DFT results

With PET-OMAD-S (machine-learned potential), we obtain for orthorhombic NaMg2 (space group Cmcm) a transverse wave speed cT in a polycrystalline solid of 2.607 km s⁻¹ and a θD from elastic constants of 294.8 K.
Calculations on tetragonal Cd2SeS (space group P-4m2) with PET-OMAD-S (machine-learned potential) yield a transverse wave speed cT in a polycrystalline solid of 1.684 km s⁻¹ and a θD from elastic constants of 190.0 K.
With PET-OMAD-S (machine-learned potential), we obtain for cubic La4As3P (space group Pm-3m) a transverse wave speed cT in a polycrystalline solid of 1.706 km s⁻¹ and a θD from elastic constants of 188.3 K.
With PET-OMAD-S (machine-learned potential), we obtain for tetragonal TiNbC2 (space group P4/mmm) a transverse wave speed cT in a polycrystalline solid of 4.942 km s⁻¹ and a θD from elastic constants of 745.6 K.